Calculated properties

When a (010)-oriented surface of Cu2Ag7 (P-1) (thickness t = 9.6 Å) is calculated with EAM (force field), the surface formation energy is 1.20 J/m2.
We ran MACE-MPA-0 (machine-learned potential) on a (010)-oriented surface of Al5AgW2Ti (Fmm2) (thickness t = 20.2 Å) and found that its surface formation energy is 2.05 J/m2.
We ran DFT (PBEsol) on a (100)-oriented surface of ordered Ga0.6Al0.4P (Imm2) (thickness t = 5.8 Å) and found that its surface formation energy is 0.99 J/m2.
We ran r²SCAN+SOC on the (100) surface of WPt5 (Cmmm) (3.9 Å film) (remark: doubtful: it includes the strain energy of another functional's geometry) and found that its surface formation energy is 2.17 J/m2.
When the (101) surface of PdTl2 (I4/mcm) (10.9 Å film) is calculated with SG4 (remark: doubtful: it includes the strain energy of another functional's geometry), the surface formation energy is 0.65 J/m2.
We ran r2SCAN meta-GGA on the (100) surface of Sc2In2GaN5 (C2/m) (18.4 Å film) and found that its surface formation energy is 2.77 J/m2.
We ran DFT (PBEsol) on a (100)-oriented surface of UNCl (uranium nitride chloride) (P4/nmm) (thickness t = 11.4 Å) and found that its surface formation energy is 1.02 J/m2.
When a (100)-oriented surface of SnNi2Zr2 (P4_2/mnm) (thickness t = 3.5 Å) is calculated with r²SCAN+rVV10 (remark: doubtful: it includes the strain energy of another functional's geometry), the surface formation energy is 2.19 J/m2.
We ran HISS on the (11-20) surface of MgHf2C (R3m) (4.9 Å film) (remark: doubtful: it includes the strain energy of another functional's geometry) and found that its surface formation energy is 2.26 J/m2.
When a (110)-oriented surface of full-Heusler BiAuSr2 (thickness t = 8.3 Å) is calculated with HSE06 hybrid DFT, the surface formation energy is 0.51 J/m2.
When the (100) surface of CaAg2SiSe4 (I222) (7.0 Å film) is calculated with HISS (remark: doubtful: it includes the strain energy of another functional's geometry), the surface formation energy is 0.20 J/m2.
We ran SevenNet-0 (machine-learned potential) on a (010)-oriented surface of LaBa3O4 (C2/m) (thickness t = 5.7 Å) and found that its surface formation energy is 0.51 J/m2.
When a (110)-oriented surface of ZnCuPtTa (F-43m) (thickness t = 17.4 Å) is calculated with DFT (PBEsol), the surface formation energy is 2.10 J/m2.
When a (0001)-oriented surface of Ti3AsSe3 (P6_3/m) (thickness t = 8.8 Å) is calculated with HSEsol (remark: doubtful: it includes the strain energy of another functional's geometry), the surface formation energy is 1.08 J/m2.
When the (110) surface of Ta2MoGa (P4/mmm) (9.4 Å film) is calculated with HSE06 hybrid DFT (remark: doubtful: it includes the strain energy of another functional's geometry), the surface formation energy is 2.26 J/m2.
When the (100) surface of TiIn2 (Cmmm) (4.2 Å film) is calculated with r²SCAN+SOC (remark: doubtful: it includes the strain energy of another functional's geometry), the surface formation energy is 1.11 J/m2.